G-phase MnAl₁₂, +1.5% (001) biaxial strain | rMS-RPBEl | mean density of states in a window of roughly ±0.4 eV centred on E_F 0.295 states/eV per atom | E_strained − E_unstrained 4.378 meV/atom | average in-plane stress (tensile positive) 2.880 GPa
Ta₂Cr₂AlC₃ in P6₃/mmc, hexagonal | MACE-MPA-0 (machine-learned potential) | VRH shear modulus G 143.9 GPa | Young's modulus E in the Hill approximation 352.6 GPa | single-crystal elastic constant C11 477.9 GPa | single-crystal elastic constant C12 140.2 GPa | single-crystal elastic constant C13 129.1 GPa | single-crystal elastic constant C33 256.4 GPa
WIr in Cmmm, +1.5% shear strain between [001] and [100] | DFT-PBEsol | calculated band gap E_g 0.00 eV
Y2AuAg3 in P4mm | HSE12 | mean density of states in a window of roughly ±0.2 eV centred on E_F 0.247 states/eV per atom
DyMnSb₂ in P4/nmm, tetragonal | DFT-PBEsol | V/N 22.5 Å³/atom
Li₃WO₃H₃ in R3, rhombohedral | MACE-MPA-0 (machine-learned potential) | V/N 10.7 Å³/atom
C₃H₁₂AlN in R3m, rhombohedral, at 2 GPa | HSE06+D3 (remark: doubtful: two programs disagree under rVV10) | dilatation ΔV/V -12.91 %
Ni4BPb in P4/mmm | DFT (LDA) | heat of formation -0.04 eV per atom